Simulation summary

Crystal, Symmetry, Case, Functional, Result
Sc2Hf4Zr4Co9CuBi10, P-4, temperature: 300, "Boltzmann equation in PET-MAD, on a structure that the potential relaxed and DFT didn't", "4ph share of the total scattering rate of heat-carrying phonons at 300 K (phonon BTE with an ML potential) 4.3 %; MLIP-BTE mean free path Λ_50 at 50% thermal conductivity accumulation at 300 K 59.1 nm; κ_L along a at 300 K (MLIP, BTE) 6.18 W/mK; MLIP-based phonon thermal conductivity in the b direction at 300 K from Boltzmann transport theory 6.18 W/mK; κ_L,c(300 K) from MLIP + phonon BTE 8.67 W/mK"
IrRh3Ga3Au7O14, #173, "temperature: 300, grain: 50", "Boltzmann equation in PET-MAD, on a structure that the potential relaxed and DFT didn't", "4ph share of the total scattering rate of heat-carrying phonons at 300 K (phonon BTE with an ML potential) 7.5 %; MLIP-BTE mean free path Λ_50 at 50% thermal conductivity accumulation at 300 K 160.7 nm; κ_L along a at 300 K (MLIP, BTE) 14.39 W/mK; MLIP-based phonon thermal conductivity in the b direction at 300 K from Boltzmann transport theory 14.39 W/mK; κ_L,c(300 K) from MLIP + phonon BTE 18.78 W/mK; κ_l,avg (grain size 50 nm, 300 K, MLIP-BTE) 5.36 W/mK"
GaZn6CuS8, #111, temperature: 300, "Boltzmann equation in PET-MAD, on a structure that the potential relaxed and DFT didn't", "4ph share of the total scattering rate of heat-carrying phonons at 300 K (phonon BTE with an ML potential) 19.2 %; MLIP-BTE mean free path Λ_50 at 50% thermal conductivity accumulation at 300 K 259.8 nm; κ_L along a at 300 K (MLIP, BTE) 15.87 W/mK; MLIP-based phonon thermal conductivity in the b direction at 300 K from Boltzmann transport theory 15.87 W/mK; κ_L,c(300 K) from MLIP + phonon BTE 16.19 W/mK"
LiGaSn2N4, I-42m, temperature: 300, "Boltzmann equation in PET-MAD, on a structure that the potential relaxed and DFT didn't", "4ph share of the total scattering rate of heat-carrying phonons at 300 K (phonon BTE with an ML potential) 3.4 %; MLIP-BTE mean free path Λ_50 at 50% thermal conductivity accumulation at 300 K 163.8 nm; κ_L along a at 300 K (MLIP, BTE) 49.00 W/mK; MLIP-based phonon thermal conductivity in the b direction at 300 K from Boltzmann transport theory 49.00 W/mK; κ_L,c(300 K) from MLIP + phonon BTE 39.45 W/mK"
Ni4AsPO8F2, #14, temperature: 300, "Boltzmann equation in PET-OMat, on a structure that the potential relaxed and DFT didn't", "4ph share of the total scattering rate of heat-carrying phonons at 300 K (phonon BTE with an ML potential) 8.0 %; MLIP-BTE mean free path Λ_50 at 50% thermal conductivity accumulation at 300 K 21.7 nm; κ_L along a at 300 K (MLIP, BTE) 2.25 W/mK; MLIP-based phonon thermal conductivity in the b direction at 300 K from Boltzmann transport theory 2.84 W/mK; κ_L,c(300 K) from MLIP + phonon BTE 2.52 W/mK"
IrPTe, #61, temperature: 300, "Boltzmann equation in PET-MAD, on a structure that the potential relaxed and DFT didn't", "4ph share of the total scattering rate of heat-carrying phonons at 300 K (phonon BTE with an ML potential) 4.8 %; MLIP-BTE mean free path Λ_50 at 50% thermal conductivity accumulation at 300 K 132.2 nm; κ_L along a at 300 K (MLIP, BTE) 30.19 W/mK; MLIP-based phonon thermal conductivity in the b direction at 300 K from Boltzmann transport theory 34.64 W/mK; κ_L,c(300 K) from MLIP + phonon BTE 20.75 W/mK"
Ir3BiS6, #163, temperature: 300, "Boltzmann equation in PET-MAD, on a structure that the potential relaxed and DFT didn't", "4ph share of the total scattering rate of heat-carrying phonons at 300 K (phonon BTE with an ML potential) 6.3 %; MLIP-BTE mean free path Λ_50 at 50% thermal conductivity accumulation at 300 K 23.9 nm; κ_L along a at 300 K (MLIP, BTE) 7.04 W/mK; MLIP-based phonon thermal conductivity in the b direction at 300 K from Boltzmann transport theory 7.04 W/mK; κ_L,c(300 K) from MLIP + phonon BTE 1.66 W/mK"
Bi4Pt7PdSc8Sb4, #216, "temperature: 300, grain: 50", "Boltzmann equation in PET-MAD, on a structure that the potential relaxed and DFT didn't", "4ph share of the total scattering rate of heat-carrying phonons at 300 K (phonon BTE with an ML potential) 6.7 %; MLIP-BTE mean free path Λ_50 at 50% thermal conductivity accumulation at 300 K 156.7 nm; κ_L along a at 300 K (MLIP, BTE) 6.63 W/mK; MLIP-based phonon thermal conductivity in the b direction at 300 K from Boltzmann transport theory 6.63 W/mK; κ_L,c(300 K) from MLIP + phonon BTE 6.63 W/mK; κ_l,avg (grain size 50 nm, 300 K, MLIP-BTE) 2.11 W/mK"
Be31ZnO32, #215, temperature: 300, "Boltzmann equation in PET-MAD, on a structure that the potential relaxed and DFT didn't", "4ph share of the total scattering rate of heat-carrying phonons at 300 K (phonon BTE with an ML potential) 2.6 %; MLIP-BTE mean free path Λ_50 at 50% thermal conductivity accumulation at 300 K 53.5 nm; κ_L along a at 300 K (MLIP, BTE) 81.63 W/mK; MLIP-based phonon thermal conductivity in the b direction at 300 K from Boltzmann transport theory 81.63 W/mK; κ_L,c(300 K) from MLIP + phonon BTE 81.63 W/mK"
RhCo3Mg6Cu13Sb3O26, #146, "temperature: 300, grain: 50", "Boltzmann equation in PET-MAD, on a structure that the potential relaxed and DFT didn't", "4ph share of the total scattering rate of heat-carrying phonons at 300 K (phonon BTE with an ML potential) 10.7 %; MLIP-BTE mean free path Λ_50 at 50% thermal conductivity accumulation at 300 K 145.0 nm; κ_L along a at 300 K (MLIP, BTE) 9.53 W/mK; MLIP-based phonon thermal conductivity in the b direction at 300 K from Boltzmann transport theory 9.53 W/mK; κ_L,c(300 K) from MLIP + phonon BTE 15.01 W/mK; κ_l,avg (grain size 50 nm, 300 K, MLIP-BTE) 4.17 W/mK"
In4Pd4Ti3ZrLi4, #215, temperature: 300, "Boltzmann equation in PET-MAD, on a structure that the potential relaxed and DFT didn't", "4ph share of the total scattering rate of heat-carrying phonons at 300 K (phonon BTE with an ML potential) 6.7 %; MLIP-BTE mean free path Λ_50 at 50% thermal conductivity accumulation at 300 K 26.0 nm; κ_L along a at 300 K (MLIP, BTE) 3.40 W/mK; MLIP-based phonon thermal conductivity in the b direction at 300 K from Boltzmann transport theory 3.40 W/mK; κ_L,c(300 K) from MLIP + phonon BTE 3.40 W/mK"
Au6Pt3Co7Mg3Ag7O26, #146, "temperature: 300, grain: 50", "Boltzmann equation in PET-MAD, on a structure that the potential relaxed and DFT didn't", "4ph share of the total scattering rate of heat-carrying phonons at 300 K (phonon BTE with an ML potential) 8.8 %; MLIP-BTE mean free path Λ_50 at 50% thermal conductivity accumulation at 300 K 107.2 nm; κ_L along a at 300 K (MLIP, BTE) 9.62 W/mK; MLIP-based phonon thermal conductivity in the b direction at 300 K from Boltzmann transport theory 9.62 W/mK; κ_L,c(300 K) from MLIP + phonon BTE 13.10 W/mK; κ_l,avg (grain size 50 nm, 300 K, MLIP-BTE) 4.18 W/mK"
Nb4Zr4Ba4AgK3O24, #215, temperature: 300, "Boltzmann equation in PET-MAD, on a structure that the potential relaxed and DFT didn't", "4ph share of the total scattering rate of heat-carrying phonons at 300 K (phonon BTE with an ML potential) 13.0 %; MLIP-BTE mean free path Λ_50 at 50% thermal conductivity accumulation at 300 K 3.1 nm; κ_L along a at 300 K (MLIP, BTE) 3.65 W/mK; MLIP-based phonon thermal conductivity in the b direction at 300 K from Boltzmann transport theory 3.65 W/mK; κ_L,c(300 K) from MLIP + phonon BTE 3.65 W/mK"
Al4ZnP4S, #160, "temperature: 300, grain: 20", "Boltzmann equation in PET-MAD, on a structure that the potential relaxed and DFT didn't", "4ph share of the total scattering rate of heat-carrying phonons at 300 K (phonon BTE with an ML potential) 8.4 %; MLIP-BTE mean free path Λ_50 at 50% thermal conductivity accumulation at 300 K 75.9 nm; κ_L along a at 300 K (MLIP, BTE) 29.66 W/mK; MLIP-based phonon thermal conductivity in the b direction at 300 K from Boltzmann transport theory 29.66 W/mK; κ_L,c(300 K) from MLIP + phonon BTE 15.35 W/mK; κ_l,avg (grain size 20 nm, 300 K, MLIP-BTE) 6.32 W/mK"
Au4Ga3IrO8, P63/mmc, "temperature: 300, grain: 50", "Boltzmann equation in PET-MAD, on a structure that the potential relaxed and DFT didn't", "4ph share of the total scattering rate of heat-carrying phonons at 300 K (phonon BTE with an ML potential) 10.6 %; MLIP-BTE mean free path Λ_50 at 50% thermal conductivity accumulation at 300 K 78.2 nm; κ_L along a at 300 K (MLIP, BTE) 13.07 W/mK; MLIP-based phonon thermal conductivity in the b direction at 300 K from Boltzmann transport theory 13.07 W/mK; κ_L,c(300 K) from MLIP + phonon BTE 18.57 W/mK; κ_l,avg (grain size 50 nm, 300 K, MLIP-BTE) 5.56 W/mK"
TaLaCa2O6, #4, temperature: 300, "Boltzmann equation in PET-MAD, on a structure that the potential relaxed and DFT didn't", "4ph share of the total scattering rate of heat-carrying phonons at 300 K (phonon BTE with an ML potential) 13.9 %; MLIP-BTE mean free path Λ_50 at 50% thermal conductivity accumulation at 300 K 14.5 nm; κ_L along a at 300 K (MLIP, BTE) 1.87 W/mK; MLIP-based phonon thermal conductivity in the b direction at 300 K from Boltzmann transport theory 1.57 W/mK; κ_L,c(300 K) from MLIP + phonon BTE 1.70 W/mK"